[rVV10] hcp holmium (space group P63/mmc): shear modulus of a randomly oriented polycrystal = 27.6 GPa, effective isotropic Young modulus Y = 68.8 GPa, isotropic Poisson's ratio = 0.244, elastic stiffness constant C11 = 79.2 GPa, elastic stiffness constant C12 = 24.4 GPa, elastic stiffness constant C13 = 26.6 GPa [experiment: shear modulus = 26 GPa (polycrystal, 298 K), Young's modulus = 68 GPa, Poisson's ratio = 0.231 (298 K), C11 = 76.12 GPa (α, hcp, single crystal, 300 K, adiabatic), C12 = 25.6 GPa (hexagonal, single crystal, 298 K), C13 = 21 GPa (hexagonal, single crystal, 298 K)]
[PBE0] mullite-type PbAlO4B: shear modulus of a randomly oriented polycrystal = 52.3 GPa, effective isotropic Young modulus Y = 130 GPa, isotropic Poisson's ratio = 0.240, elastic stiffness constant C11 = 83.8 GPa, elastic stiffness constant C12 = 36.3 GPa, elastic stiffness constant C13 = 78.2 GPa